Calculated properties

Crystal & Symmetry & Method & Result \\
\hline
orthorhombic Cu$_{2}$RbSe$_{4}$Ta & Ama2, #40 & HSE06 & calculated direct gap E$_{g}$^dir 2.59 eV; calculated SOC-corrected band gap 2.55 eV; calculated direct band gap with SOC 2.57 eV \\
Mg2Au8Zn & Immm & r2SCAN & ε″ (interband, 3 eV) 6.4; ε″ (interband, 5 eV) 4.2 \\
tetragonal Ag$_{2}$CaF$_{8}$ & P4/mcc, #124 & r2SCAN shifted to the HSE06 gap & refractive index for 589 nm light polarised normal to the c axis 1.67; refractive index along the c axis at 589 nm 1.84 \\
monoclinic Cl$_{6}$Cs$_{2}$HgU & P2$_{1}$/m, #11 & r2SCAN+rVV10 & ΔE$_{hull}$ 82 meV atom⁻¹; cohesive energy per atom 3.68 eV atom⁻¹; crystal density 4.27 g cm⁻³; formation enthalpy with spin-orbit coupling -2.051 eV atom⁻¹ \\
monoclinic Cu$_{2}$Ga$_{5}$Sc$_{5}$ & C2/m, #12 & r2SCAN & plasma frequency 3.10 eV; rms band velocity at the Fermi level 4.02 ×10⁵ m/s; product of resistivity and mean free path 21.3 ×10⁻¹⁶ Ω m²; ω$_{p}$,min 2.80 eV; Drude plasma energy (maximum over directions) 3.43 eV; resistivity scaling figure of merit ρλ for the best axis 18.6 ×10⁻¹⁶ Ω m² \\
monoclinic InLa$_{2}$NaSe$_{4}$ & P2/m, #10 & r2SCAN+rVV10 & closest La–Se contact distance 3.00 Å; closest Na–Se contact distance 3.18 Å; closest In–Se contact distance 3.21 Å \\
rhombohedral CGaNb$_{2}$ & R-3m, #166 & r2SCAN & avg. Bader charge (Nb) 1.30 e; avg. Bader charge (Ga) -0.73 e; avg. Bader charge (C) -1.87 e \\
Nb3VSe8 & R-3m & r2SCAN+rVV10 & average Bader volume of Nb 13.2 Å3; average Bader volume of V 10.3 Å3; average Bader volume of Se 27.4 Å3 \\